Calculated properties

compound & symmetry & observed & theory & result \\
\hline
LaHCl2 & P63/mmc & - & rev-vdW-DF2 & theoretical monolayer E_g,dir − E_g 0.16 eV; isolated-layer ionization energy IE (work function if metallic) 7.71 eV; ΔE_vac across an isolated layer 0.00 eV; theoretical ΔE_g (free-standing 1L − bulk) 0.09 eV; net sheet magnetisation of a free-standing layer 0 μB per nm² \\
Ti2Mo2AlC3 MAX phase & - & density 6.15 g/cm³ (ceramic, 99% dense) & r2SCAN meta-GGA & calculated density 6.28 g/cm^3; energy above the lowest-energy combination of other phases -13 meV per atom; cohesive energy (E_coh) 6.53 eV atom⁻¹; N(E_F) 0.34 per eV per atom \\